Computed values

Li2RhAl [#225] by r²SCAN -> enthalpy of formation -0.24 eV/atom